Calculated properties

compound & space group & theory & electronic density of states near the Fermi level (within about 0.4 eV) [states/eV per atom] \\
\hline
W$_4$MoGe$_3$Si$_7$ & Cm & DFT-PBEsol & 0.164 \\